Crystal  System  Functional  Remark  Result
Sb-site-doped InSb (F-43m) with 4.5×10²⁰ N atoms per cm³ (3.12% of that sublattice)  periodic impurity array (q = 0), undoped r2SCAN+rVV10 latt. params., w/o SOC  r²SCAN  the same calculation in HSE06 missed its lab check; the doped cell's gap is inverted; the doped cell is a semimetal  calculated doped-minus-undoped band gap difference using the host-like band edges -0.512 eV
Fd-3m diamond doped to a level of 2.8×10²¹/cm³ by replacing 1.56% of its C with Si  periodic dopants in charge state q = 0, undoped lattice parameters from r2SCAN, w/o SOC  LAK on r2SCAN geometries  the same calculation in HSE06 missed its lab check; other states lie between the host-like edges  calculated doped-minus-undoped band gap difference using the host-like band edges -0.181 eV
Zn2SnO4 (P4122) with 6.25% of the Zn sites occupied by Al (1.5×10²¹ cm⁻³)  dopants: neutral and periodic, site neighbors: 6 O, lattice: undoped r2SCAN, site symmetry: 2, SOC: off  LAK on r2SCAN geometries  the same calculation in HSE06 missed its lab check  calculated doped-minus-undoped band gap difference using the host-like band edges 0.001 eV
crystalline AlP (F-43m) containing 6.25 Se_P impurities per hundred P sites (1.5×10²¹ cm⁻³)  periodic dopants in charge state q = 0, undoped lattice parameters from r2SCAN, w/o SOC  TASK on r2SCAN geometries  the same calculation in HSE06 missed its lab check  calculated doped-minus-undoped band gap difference using the host-like band edges -0.009 eV
Al-site-doped AlAs (F-43m) with 3.4×10²⁰ Ge atoms per cm³ (1.56% of that sublattice)  periodic dopants in charge state q = 0, undoped lattice parameters from r2SCAN, w/o SOC  r²SCAN  not checked against measurements  calculated doped-minus-undoped band gap difference using the host-like band edges -0.004 eV
tin-doped cubic SrTiO3 (space group Pm-3m), 6.25% Ti-site substitution, 1.0×10²¹ cm⁻³  periodic dopants in charge state q = 0, undoped lattice parameters from r2SCAN, w/o SOC  HSE06 on r2SCAN geometries  this method missed its lab check; forms that distort the whole host were lower  calculated doped-minus-undoped band gap difference using the host-like band edges 0.093 eV
GaAlAs2 (P-4m2) with a substitutional Mg concentration of 6.8×10²⁰/cm³ (6.25% of Ga lattice sites)  non-SOC calculation, ordered alloy host at its undoped r2SCAN lattice constants, periodic neutral impurity array  HSE06 on r2SCAN geometries  this method missed its lab check  calculated doped-minus-undoped band gap difference using the host-like band edges -0.005 eV
V-substituted 4H-SiC (P63mc, 2.78% of C atoms replaced, dopant density 1.3×10²¹ cm⁻³)  periodic array of neutral dopants, hexagonal site beside 4 Si, at the undoped r2SCAN lattice, site symmetry m, no SOC  HSE06 on r2SCAN geometries  not checked against measurements; another form is close in energy, and other methods may prefer it; other states lie between the host-like edges  calculated doped-minus-undoped band gap difference using the host-like band edges 0.094 eV; calculated energy gap between the highest occupied and lowest unoccupied bands of the doped cell on the k-point mesh 1.215 eV
γ-InSe:Cd (R3m) with 6.25% of In replaced by Cd (1.1 × 10^21 cm^-3)  bulk van der Waals crystal, ordered neutral dopants on the site next to 3 Se and 1 In in the layer's lower half along z, lattice fixed at undoped-host r2SCAN+rVV10 values, 3m site, without spin-orbit coupling  TASK on r2SCAN+rVV10 geometries  the same calculation in HSE06 missed its lab check; another form is close in energy, and other methods may prefer it  calculated doped-minus-undoped band gap difference using the host-like band edges -0.092 eV
Si-doped GaAlAs2 (P-4m2, 1.4×10²¹ cm⁻³, 6.25% of As sites substituted)  non-SOC calculation, ordered alloy host at its undoped r2SCAN lattice constants, periodic neutral impurity array  r²SCAN  the same calculation in HSE06 missed its lab check  calculated doped-minus-undoped band gap difference using the host-like band edges -0.088 eV
MoTe2 (2H polytype, P63/mmc) containing 5.4×10²⁰ Os atoms per cm³ on 4.17% of its Mo lattice sites  layered bulk, q = 0 dopants in a periodic supercell, cell fixed at the host r2SCAN+rVV10 lattice, dopant site mm2, spin-orbit coupling not included  HSE06 on r2SCAN+rVV10 geometries  not checked against measurements; other states lie between the host-like edges  calculated doped-minus-undoped band gap difference using the host-like band edges 0.068 eV; calculated energy gap between the highest occupied and lowest unoccupied bands of the doped cell on the k-point mesh 0.817 eV
cubic SrTiO3 (Pm-3m) with Ge/(Ge+Ti) = 3.7% (6.2×10²⁰ cm⁻³)  periodic dopants in charge state q = 0, undoped lattice parameters from r2SCAN, w/o SOC  TASK on r2SCAN geometries  the same calculation in HSE06 missed its lab check  calculated doped-minus-undoped band gap difference using the host-like band edges 0.010 eV
InGaZnO4:Ta (R3m) at a doping concentration of 7.7×10²⁰ cm⁻³ (6.25% of Zn replaced)  ordered uncharged dopants of point symmetry m, crystal with separate gallium and zinc layers, r2SCAN-optimized lattice of the undoped material, spin-orbit effects ignored  LAK on r2SCAN geometries  the same calculation in HSE06 missed its lab check  calculated doped-minus-undoped band gap difference using the host-like band edges 0.009 eV
ZnO (P63mc) with P on 2.78% of the Zn sites (1.2×10²¹ cm⁻³)  periodic array of neutral dopants, at the undoped r2SCAN lattice, site symmetry m, no spin-orbit coupling  HSE06 on r2SCAN geometries  this method missed its lab check; another form is close in energy, and other methods may prefer it  calculated doped-minus-undoped band gap difference using the host-like band edges 0.098 eV
MoTe2 (2H polytype, P63/mmc) containing 5.4×10²⁰ O atoms per cm³ on 2.08% of its Te lattice sites  layered bulk crystal, periodic neutral dopants, pristine r2SCAN+rVV10 cell, no SOC  LAK on r2SCAN+rVV10 geometries  the same calculation in HSE06 missed its lab check  calculated doped-minus-undoped band gap difference using the host-like band edges -0.026 eV
2H-CdSe (P6₃mc) with In substituting for 2.78% of the Cd, 4.9×10²⁰ cm⁻³  periodic impurity array (q = 0), undoped r2SCAN+rVV10 latt. params., w/o SOC  LAK on r2SCAN geometries  the same calculation in HSE06 missed its lab check  calculated doped-minus-undoped band gap difference using the host-like band edges -0.065 eV
Ga-site-doped GaAs (F-43m) with 3.4×10²⁰ Y atoms per cm³ (1.56% of that sublattice)  periodic dopants in charge state q = 0, undoped lattice parameters from r2SCAN, w/o SOC  LAK on r2SCAN geometries  the same calculation in HSE06 missed its lab check  calculated doped-minus-undoped band gap difference using the host-like band edges 0.038 eV
GaAlAs2 (P-4m2) with Se on 6.25% of the As sites (1.4×10²¹ cm⁻³)  ordered alloy, periodic array of neutral dopants, at the undoped r2SCAN lattice, no spin-orbit coupling  LAK on r2SCAN geometries  the same calculation in HSE06 missed its lab check  calculated doped-minus-undoped band gap difference using the host-like band edges 0.009 eV
germanium-doped cubic BN (space group F-43m), 6.25% B-site substitution, 5.3×10²¹ cm⁻³  periodic dopants in charge state q = 0, undoped lattice parameters from r2SCAN, w/o SOC  HSE06 on r2SCAN geometries  this method missed its lab check  calculated doped-minus-undoped band gap difference using the host-like band edges -0.432 eV
orthorhombic MgZnO2 (Pmc2₁) doped with Cl at 1.56% of the O sites, i.e. 6.6×10²⁰ Cl per cm³  ordered alloy, periodic array of neutral dopants, site beside 2 Mg and 2 Zn, at the undoped r2SCAN lattice, site symmetry m, no spin-orbit coupling  TASK on r2SCAN geometries  the same calculation in HSE06 missed its lab check; another form is close in energy, and other methods may prefer it  calculated doped-minus-undoped band gap difference using the host-like band edges -0.027 eV
Zn2SnO4 (P4122) with 6.25% of the Zn sites occupied by In (1.5×10²¹ cm⁻³)  dopants: neutral and periodic, site neighbors: 6 O, lattice: undoped r2SCAN, site symmetry: 2, SOC: off  HSE06 on r2SCAN geometries  this method missed its lab check; another form is close in energy, and other methods may prefer it  calculated doped-minus-undoped band gap difference using the host-like band edges -0.204 eV
In-site-doped InSb (F-43m) with 4.5×10²⁰ Ga atoms per cm³ (3.12% of that sublattice)  periodic impurity array (q = 0), undoped r2SCAN+rVV10 latt. params., w/o SOC  HSE06 on r2SCAN geometries  this method missed its lab check  calculated doped-minus-undoped band gap difference using the host-like band edges -0.040 eV
InGaZnO4:Hf (R3m) at a doping concentration of 4.9×10²⁰ cm⁻³ (4% of In replaced)  layered host with Ga and Zn in separate planes, neutral periodic dopants, undoped r2SCAN lattice kept, Wyckoff site symmetry 3m, no SOC  TASK on r2SCAN geometries  the same calculation in HSE06 missed its lab check; another form is close in energy, and other methods may prefer it  calculated doped-minus-undoped band gap difference using the host-like band edges 0.001 eV
CdTe (F-43m) with N on 1.56% of the Te sites (2.3×10²⁰ cm⁻³)  periodic array of neutral dopants, at the undoped r2SCAN+rVV10 lattice, no spin-orbit coupling  TASK on r2SCAN geometries  the same calculation in HSE06 missed its lab check  calculated doped-minus-undoped band gap difference using the host-like band edges -0.152 eV
γ-InSe:P (R3m) with 6.25% of Se replaced by P (1.1 × 10^21 cm^-3)  bulk layered host, neutral dopants in periodic supercell geometry at the site neighboring 3 In (bottom half of the layer in z), lattice held at undoped r2SCAN+rVV10 values, site sym. 3m, w/o SOC  HSE06 on r2SCAN+rVV10 geometries  this method missed its lab check; another form is close in energy, and other methods may prefer it  calculated doped-minus-undoped band gap difference using the host-like band edges -0.215 eV
InGaZnO4:Nb (R3m) at a doping concentration of 7.7×10²⁰ cm⁻³ (6.25% of In replaced)  layered host with Ga and Zn in separate planes, neutral periodic dopants, undoped r2SCAN lattice kept, Wyckoff site symmetry 3m, no SOC  TASK on r2SCAN geometries  the same calculation in HSE06 missed its lab check; another form is close in energy, and other methods may prefer it; dopant states pin the Fermi level, so the carrier count is an estimate  calculated doped-minus-undoped band gap difference using the host-like band edges 0.039 eV
crystalline BAs (F-43m) containing 6.25 Cd_B impurities per hundred B sites (2.3×10²¹ cm⁻³)  periodic dopants in charge state q = 0, undoped lattice parameters from r2SCAN, w/o SOC  TASK on r2SCAN geometries  the same calculation in HSE06 missed its lab check  calculated doped-minus-undoped band gap difference using the host-like band edges -0.395 eV
crystalline ZnSe (F-43m) containing 6.25 Cl_Se impurities per hundred Se sites (1.4×10²¹ cm⁻³)  periodic dopants in charge state q = 0, undoped lattice parameters from r2SCAN, w/o SOC  TASK on r2SCAN geometries  the same calculation in HSE06 missed its lab check  calculated doped-minus-undoped band gap difference using the host-like band edges -0.068 eV
rutile GeO2 (P42/mnm) with Sb on 2.08% of the Ge sites (7.5×10²⁰ cm⁻³)  periodic array of neutral dopants, at the undoped r2SCAN lattice, no spin-orbit coupling  TASK on r2SCAN geometries  the same calculation in HSE06 missed its lab check  calculated doped-minus-undoped band gap difference using the host-like band edges -0.058 eV
GaP (F-43m) with Si on 3.12% of the P sites (7.7×10²⁰ cm⁻³)  periodic array of neutral dopants, at the undoped r2SCAN lattice, no spin-orbit coupling  HSE06 on r2SCAN geometries  this method missed its lab check  calculated doped-minus-undoped band gap difference using the host-like band edges -0.152 eV
Sb-site-doped InSb (F-43m) with 2.3×10²⁰ N atoms per cm³ (1.56% of that sublattice)  periodic impurity array (q = 0), undoped r2SCAN+rVV10 latt. params., w/o SOC  r²SCAN  the same calculation in HSE06 missed its lab check; the doped cell's gap is inverted; the doped cell is a semimetal  calculated doped-minus-undoped band gap difference using the host-like band edges -0.377 eV
Ti-doped Si (Fd-3m, 3.12 at.% substitutional Ti, 1.5×10²¹ cm⁻³)  periodic dopants in charge state q = 0, undoped lattice parameters from r2SCAN, w/o SOC  HSE06 on r2SCAN geometries  this method missed its lab check; other states lie between the host-like edges  calculated doped-minus-undoped band gap difference using the host-like band edges 0.085 eV